Calculated properties

We ran PBE0-D3(BJ) on the gas-phase reaction In(OtBu) → In + OtBu and found that its In-O distance to the leaving ligand in the reactant is 2.012 Å, its total Wiberg-Mayer bond order to the leaving ligand is 0.87, its relaxed force constant of the bond that breaks is 211 N/m, its Bader charge on the leaving ligand in the reactant is -0.70 e and its electronic dissociation energy to unrelaxed fragments is 352 kJ/mol.
When the gas-phase reaction In(OH)2 → In(OH) + OH is calculated with PBE0-D3(BJ), the In-O distance to the leaving ligand in the reactant is 2.004 Å, the total Wiberg-Mayer bond order to the leaving ligand is 0.86, the relaxed force constant of the bond that breaks is 255 N/m, the Bader charge on the leaving ligand in the reactant is -0.59 e and the electronic dissociation energy to unrelaxed fragments is 185 kJ/mol.
We ran PBE0-D3(BJ) on the gas-phase reaction In(OEt)3 → In(OEt)2 + OEt and found that its In-O distance to the leaving ligand in the reactant is 1.979 Å, its total Wiberg-Mayer bond order to the leaving ligand is 0.78, its relaxed force constant of the bond that breaks is 288 N/m, its Bader charge on the leaving ligand in the reactant is -0.61 e and its electronic dissociation energy to unrelaxed fragments is 294 kJ/mol.
We ran PBE0-D3(BJ) on the gas-phase reaction In(NMe2)(OH)2 → In(NMe2)(OH) + OH and found that its In-O distance to the leaving ligand in the reactant is 1.986 Å, its total Wiberg-Mayer bond order to the leaving ligand is 0.79, its relaxed force constant of the bond that breaks is 290 N/m, its Bader charge on the leaving ligand in the reactant is -0.64 e and its electronic dissociation energy to unrelaxed fragments is 353 kJ/mol.